Calculated properties

Compound; Symmetry; Case; Method; Remark; ⁴⁷Ti anisotropic hyperfine coupling b (A∥ = a + 2b) [MHz]
aluminum nitride (AlN); -; hafnium–titanium complex (Hf_{Al}–Ti_{Al}), charge 0, spin 1, about C1 symmetry, nucleus: Ti with 4 N at 1.99 to 2.11 Å, part of the defect and with the most spin; hybrid DFT (HSE06); "transition-metal guests' couplings missed their lab check; the orbital term is left out, and may be large"; -7.56
monoclinic hafnium dioxide; P21/c; fluorine–titanium complex (F_{O}–Ti_{Hf}), charge -1, spin 1, on the O site with 3 Hf at a mean 2.08 Å, about C1 symmetry, nucleus: Ti with 6 O at 2.13 to 2.34 Å and 1 F at 2.22 Å, part of the defect and with the most spin; hybrid DFT (HSE06); "transition-metal guests' couplings missed their lab check; the orbital term is left out, and may be large"; -3.19